First-principles data

Within r²SCAN+D3(BJ), $\mathrm{I_{Se}}$ (site 2 of 3) in monoclinic As$_2$Se$_3$ (1-in-24 replacement) is found to have a unit cell dimension a of 4.326 Å, a unit cell dimension b of 10.18 Å, a c lattice constant of 12.87 Å, a mean dopant–neighbour distance over the 2 closest atoms of 2.985 Å and a volume change per atom of 1.953 %.
Within HSE06+D3(BJ), monoclinic ordered Al$_2$Se$_{1.5}$S$_{1.5}$ in Cm, No. 8 is found to have a calculated energy band gap of 3.02 eV.
Within rev-vdW-DF2, monoclinic Pd$_3$Ag$_2$Sn in P2/m, No. 10 is found to have a density of states N(E) averaged over approximately E$_F$ ± 0.4 eV of 0.332 states/eV per atom.
$\mathrm{Pt_{Au}}^{0}$ in tetragonal PtAu$_2$ in I4/mmm, No. 139 (27-atom host supercell) was studied in PBEsol, where its density of states N(E) averaged over approximately E$_F$ ± 0.4 eV equals 0.552 states/eV per atom.
monoclinic Ti$_2$NbPd$_8$ (001) in C2/m, No. 12 (18.0 Å thick layer) was studied in r2SCAN, where its surface energy per unit area equals 1.90 J m-2.
A (10-10) film of Sr2Pt3Zn6 (about 13 Å thick (on the ordered crystal's own axes), with Ag for the outermost Pt) was studied in HSE06, where its density of states N(E) averaged over approximately E$_F$ ± 0.2 eV equals 0.353 states/eV per atom.
Within PBEsol, tetragonal LaAu$_2$GaSi (100) in P4/nmm, No. 129 (8.7 Å thick layer) is found to have a WF of 4.21 eV.
Within PBEsol, a (10-10) film of Fe3Sn (about 9 Å thick) is found to have a density of states N(E) averaged over approximately E$_F$ ± 0.2 eV of 0.783 states/eV per atom, a spin polarisation in the vicinity of the Fermi level of -11.47 % and a largest on-site spin moment of 2.450 μ_B.
orthorhombic Sr$_3$GeO (100) in Pnma, No. 62 (7.1 Å thick layer) was studied in PET-OMAD-S (machine-learned potential), where its surface energy per unit area equals 0.49 J m-2.
Within r²SCAN+SOC, hexagonal RaO (11$\bar{2}$0) in P6$_3$/mmc, No. 194 (3.9 Å thick layer) is found to have an ionisation energy of 2.30 eV.
hexagonal FrCsMn$_2$Br$_6$ in P$\bar{6}$m2, No. 187 was studied in MS1 (remark: not the ground state), where its largest on-site spin moment equals 4.497 μ_B.
$\mathrm{Bi_{La}}^{0}$ in tetragonal La$_2$Pd$_2$Bi in P4/mbm, No. 127 (30-atom host supercell) was studied in r2SCAN (remark: doubtful: the result may have an error that comes from the set-up or the analysis), where its mean outward NN displacement Δr around the defect equals -0.071 Å.
Within PBEsol, orthorhombic Sr$_2$LaIr$_6$Si$_6$ in Fmmm, No. 69 (remark: doubtful: it relaxed to a cell whose proportions differ from the given one's by over 8%) is found to have a volume per atom of 17.3 A^3/atom.
Within CAM-B3LYP+SOC, $\mathrm{Mo_{W}}$ in trigonal ScInW$_2$O$_8$ in P$\bar{3}$m1, No. 164 (Mo doping level: 16.7%) is found to have a calculated largest spacing between adjacent energy levels near the Fermi level of 7.852 eV and a calculated ε(lowest unoccupied) − ε(highest occupied) of 7.852 eV.
Within HISS, tetragonal FeCoPt$_4$Ni$_4$ (110) in P4mm, No. 99 (3.8 Å thick layer) is found to have a calculated energy band gap of 0.00 eV.
Within r2SCAN, tetragonal MgZr$_2$Sn in I4/mmm, No. 139 is found to have a volume per atom of 21.7 A^3/atom.
L12 ZrAl3 in Pm-3m was studied in PBEsol, where its density of states N(E) averaged over approximately E$_F$ ± 0.2 eV equals 0.460 states/eV per atom and its average v$_F$ equals 7.105 10⁵ m/s.
Within r2SCAN, $\mathrm{Ge_{Si}}$ in orthorhombic Ir$_2$Si in Pnma, No. 62 (1-in-8 replacement) is found to have a substitution energy of 1.25 eV.
$\mathrm{B_{C}}$ (next to 1 Si and 3 W) in trigonal NbWSi$_2$C$_4$ in P3m1, No. 156 (1-in-16 replacement) was studied in AM05, where its density of states N(E) averaged over approximately E$_F$ ± 0.4 eV equals 0.364 states/eV per atom.
$\mathrm{Cu_{Zr}}$ in polar orthorhombic ZrO$_2$ (1-in-8 replacement) was studied in r2SCAN, where its substitution energy equals 11.91 eV.
Within rVV10, $\mathrm{S_{i}}^{0}$ in trigonal ordered InSe$_{0.5}$S$_{0.5}$ in P3m1, No. 156 (36-atom host supercell) is found to have a calculated ε(lowest unoccupied) − ε(highest occupied) of 0.138 eV.
Within r²SCAN+rVV10, scheelite-type LuVO$_4$ (remark: doubtful: it includes the strain energy of another functional's geometry) is found to have a ΔH$_f$ of -3.32 eV per atom.
Within r2SCAN, $\mathrm{Sc_{Hf}}$ (site 2 of 2) in hexagonal Hf$_4$ZnGeC$_2$ in P$\bar{6}$m2, No. 187 (1-in-16 replacement) is found to have a density of states N(E) averaged over approximately E$_F$ ± 0.4 eV of 0.396 states/eV per atom.
Within r2SCAN, $\mathrm{Pt_{i}}^{0}$ in hexagonal MgPt$_2$Ga in P6$_3$/mmc, No. 194 (32-atom host supercell) is found to have a density of states N(E) averaged over approximately E$_F$ ± 0.4 eV of 0.342 states/eV per atom.